Calculated properties

YPt2Pd3 (space group R-3m) / PET-OMAD-S (machine-learned potential) / modulus of rigidity (Hill average): 63.55 GPa / Young's modulus E in the Hill approximation: 170.1 GPa / elastic modulus C11: 282.9 GPa / elastic modulus C12: 133.8 GPa / elastic modulus C13: 117.3 GPa / elastic modulus C33: 275.6 GPa
Lu2MoO6 (space group I-42m) / PET-MAD-S 1.6 (machine-learned potential) / modulus of rigidity (Hill average): 44.82 GPa / Young's modulus E in the Hill approximation: 121.0 GPa / elastic modulus C11: 167.3 GPa / elastic modulus C12: 123.8 GPa / elastic modulus C13: 100.7 GPa / elastic modulus C33: 229.9 GPa
SrCaCuSb (space group I-4m2) / r2SCAN / modulus of rigidity (Hill average): 21.36 GPa / Young's modulus E in the Hill approximation: 54.47 GPa / enthalpy of mixing ΔH_mix from the Fm-3m end members Sr2CuSb and Ca2CuSb: 14.92 meV/atom / Poisson's ratio (Voigt–Reuss–Hill average): 0.275 / isotropic aggregate V_P: 3.847 km/s / speed of sound (shear waves, polycrystal): 2.142 km/s
Cu7PtAu (space group Imm2) / EAM (force field) / modulus of rigidity (Hill average): 31.53 GPa / Young's modulus E in the Hill approximation: 85.65 GPa / maximum zone-centre vibrational frequency of the computational cell: 233.1 1/cm / enthalpy of mixing ΔH_mix from the Immm end members Pt8Au and Cu8Au: -45.97 meV/atom / Poisson's ratio (Voigt–Reuss–Hill average): 0.358 / isotropic aggregate V_P: 3.397 km/s
ordered In0.5Al0.5Te (space group R3m) / PET-OMAD-S (machine-learned potential) / modulus of rigidity (Hill average): 21.87 GPa / Young's modulus E in the Hill approximation: 55.49 GPa / elastic modulus C11: 68.99 GPa / elastic modulus C12: 28.82 GPa / elastic modulus C13: 25.97 GPa / elastic modulus C33: 61.41 GPa
CsRbCdNiF6 (space group F-43m) / MACE-MPA-0 (machine-learned potential) (remark: not the ground state) / modulus of rigidity (Hill average): 30.98 GPa / Young's modulus E in the Hill approximation: 78.07 GPa / maximum zone-centre vibrational frequency of the computational cell: 435.0 1/cm / enthalpy of mixing ΔH_mix from the Fm-3m end members Rb2CdNiF6 and Cs2CdNiF6: 1.891 meV/atom / Poisson's ratio (Voigt–Reuss–Hill average): 0.260 / isotropic aggregate V_P: 4.368 km/s
CaAg2ZnF8 (space group C2/m) / PET-MAD-S 1.6 (machine-learned potential) / modulus of rigidity (Hill average): 18.77 GPa / Young's modulus E in the Hill approximation: 51.85 GPa / Poisson's ratio (Voigt–Reuss–Hill average): 0.382 / isotropic aggregate V_P: 4.627 km/s / speed of sound (shear waves, polycrystal): 2.026 km/s / θ_D^el: 280.4 K
K2PtTeSe (space group C2/m) / PET-OMAD-S (machine-learned potential) / modulus of rigidity (Hill average): 12.15 GPa / Young's modulus E in the Hill approximation: 31.45 GPa / maximum zone-centre vibrational frequency of the computational cell: 204.0 1/cm / enthalpy of mixing ΔH_mix from the Immm end members K2PtTe2 and K2PtSe2: 12.89 meV/atom / Poisson's ratio (Voigt–Reuss–Hill average): 0.295 / isotropic aggregate V_P: 2.765 km/s
ScCoGe (space group P-62m) / MACE-MPA-0 (machine-learned potential) / modulus of rigidity (Hill average): 60.03 GPa / Young's modulus E in the Hill approximation: 155.7 GPa / elastic modulus C11: 193.8 GPa / elastic modulus C12: 88.05 GPa / elastic modulus C13: 102.7 GPa / elastic modulus C33: 174.3 GPa
RbNbCl6 (space group R-3) / PBEsol / modulus of rigidity (Hill average): 5.09 GPa / Young's modulus E in the Hill approximation: 13.04 GPa / elastic modulus C11: 14.40 GPa / elastic modulus C12: 5.98 GPa / elastic modulus C13: 6.37 GPa / elastic modulus C33: 25.78 GPa
Sc5ZrP6 (space group C2/m) / PET-OMat-S (machine-learned potential) / modulus of rigidity (Hill average): 64.38 GPa / Young's modulus E in the Hill approximation: 158.8 GPa / Poisson's ratio (Voigt–Reuss–Hill average): 0.233 / isotropic aggregate V_P: 7.058 km/s / speed of sound (shear waves, polycrystal): 4.162 km/s / θ_D^el: 517.4 K
Ni12ZnGe3 (space group Im-3m) / MACE-MPA-0 (machine-learned potential) / modulus of rigidity (Hill average): 76.67 GPa / Young's modulus E in the Hill approximation: 201.2 GPa / maximum zone-centre vibrational frequency of the computational cell: 253.7 1/cm / enthalpy of mixing ΔH_mix from the Pm-3m end members Ni3Ge and Ni3Zn: -10.38 meV/atom / Poisson's ratio (Voigt–Reuss–Hill average): 0.312 / isotropic aggregate V_P: 5.588 km/s